{"formula": "Au1 Nb1 Ta2", "sg": "P4/mmm", "xc": "r²SCAN", "formation energy per atom [eV/atom]": -0.1}
{"formula": "Br5 C2 Pu4", "sg": "C2/m", "xc": "r2SCAN+rVV10", "formation energy per atom [eV/atom]": -1.4}
{"formula": "Ho1 Li1 Se3 Sr1", "sg": "C2/m", "xc": "r2SCAN+rVV10", "formation energy per atom [eV/atom]": -2.1}
{"formula": "Hf1 Ir1 Mo1 Nb1", "sg": "F-43m", "xc": "r²SCAN", "formation energy per atom [eV/atom]": -0.6}
{"formula": "Hf2 Rh1 Zr3", "sg": "Cmmm", "xc": "r²SCAN", "formation energy per atom [eV/atom]": -0.3}
{"formula": "Ba3CuSn3", "sg": "C2/m", "xc": "r²SCAN", "formation energy per atom [eV/atom]": -0.6}
{"formula": "Nd1 Ru1 Si3", "sg": "I4mm", "xc": "r²SCAN", "formation energy per atom [eV/atom]": -0.7}
{"formula": "Al1 Ru5 Sc4", "sg": "P4/mmm", "xc": "r²SCAN", "formation energy per atom [eV/atom]": -0.6}
{"formula": "Pd5AuSe8", "sg": "F-43m", "xc": "r²SCAN", "formation energy per atom [eV/atom]": -0.3}
{"formula": "AgBi3O6", "sg": "Cmc21", "xc": "r²SCAN", "formation energy per atom [eV/atom]": -0.9}
{"formula": "C13H10N2O6S", "sg": "P-1", "xc": "r2SCAN+rVV10", "formation energy per atom [eV/atom]": -0.3}
{"formula": "InGa12Al6", "sg": "R-3m", "xc": "r²SCAN", "formation energy per atom [eV/atom]": 0.1}
{"formula": "Cu1 F2 Se6", "sg": "P-1", "xc": "r2SCAN+rVV10", "formation energy per atom [eV/atom]": -0.5}
{"formula": "Cr1 Mn1 Nb2", "sg": "P4/mmm", "xc": "r²SCAN", "formation energy per atom [eV/atom]": 0.1}
{"formula": "Ag1 Pd4 Pt4", "sg": "I4/mmm", "xc": "r²SCAN", "formation energy per atom [eV/atom]": 0.0}
{"formula": "K2Np(PO4)2", "sg": "P-3", "xc": "r2SCAN+U", "formation energy per atom [eV/atom]": -2.9}